Computed values

Crystal  Symmetry  System  Functional  Remark  Result
La1 Sn1  -  (001)-oriented slab, ~13 Å thick  WC  -  theoretical bandgap energy 0.00 eV
Ga2Al3PAs4  R3m  -  PET-MAD-S 1.6 (machine-learned potential)  -  mean atomic volume 22.4 A^3/atom
ordered In0.75Al0.25P0.625As0.375  P1, No. 1  neutral As vacancy (next to 1 Al and 3 In), 32-atom simulation cell  r2SCAN  -  mean outward relaxation of the nearest neighbours around the defect -0.230 angstrom; maximum change in position of a host atom 0.689 angstrom
Ag1 Br3 Cl3 Cs1 Ru1  P1, No. 1  -  PBEsol  -  mean atomic volume 33.2 A^3/atom
Ba2 Cu3 O5(0 1 0)  Immm, No. 71  7.9 Å thick film  BEEF-vdW  -  theoretical bandgap energy 0.00 eV
CeRu4P12  Im-3  neutral P-on-Ru antisite, 34-atom cell  optB88-vdW+SOC  doubtful: the moment doesn't fit the electron count, so bands are partly filled on this k-mesh  theoretical ε(lowest unoccupied) − ε(highest occupied) 0.000 eV
Ga2 Ru2 Sc1  P4/mbm, No. 127  neutral Sc vacancy, 30-atom supercell, referenced to the pure elements  PET-OMAD-S (machine-learned potential)  doubtful: the cell's symmetry or starting geometry may have kept it from a lower structure  formation energy 0.71 eV
As1 Bi1 Se3  R3m, No. 160  -  optB88-vdW  -  ΔHf -0.23 eV/atom
cinnabar (mercuric sulfide)  P3_221, No. 154  substitutional Cr on the Hg site, on 1 of 12 sublattice sites  r2SCAN+rVV10  -  cell length a 4.054 angstrom; length of lattice vector c 9.549 angstrom; ⟨d⟩ from the doped site to its 2 NNs 2.396 angstrom; per-atom volume change ΔV/V0 -3.315 %
Pd4 Pt5(0 0 1)  Immm, No. 71  17.5 Å thick film  PBEsol  -  DOS within ~0.2 eV of EF 1.927 states/eV per atom
InSbSe3  -  sheet  r2SCAN  doubtful  conduction band minimum below the vacuum level 4.50 eV
Mo1 Nb1 S2 Se2  P-6m2, No. 187  -  r2SCAN+D3(BJ)  -  cell length a 3.318 angstrom; length of lattice vector c 12.51 angstrom
In1 Ir1 Rh1 Zr1  I-4m2, No. 119  -  HSE06  -  DOS within ~0.4 eV of EF 0.202 states/eV per atom
ordered BaPbTa1.5Nb0.5O6  I4mm, No. 107  -  r2SCAN  -  density 9.274 g/cc; average nearest-neighbor distance ⟨dNN⟩ 2.190 angstrom; cell length a 5.763 angstrom; length of lattice vector c 16.36 angstrom; average nearest-neighbor distance around Ta (CN = 6) 2.031 angstrom; average nearest-neighbor distance around Nb (CN = 6) 2.066 angstrom
thortveitite (scandium disilicate)  C2/m, No. 12  -  HSE06  -  theoretical bandgap energy 6.37 eV
Pd2 Ru1 Sc4 Zn1  C2/m, No. 12  -  HSE06  -  DOS within ~0.4 eV of EF 0.435 states/eV per atom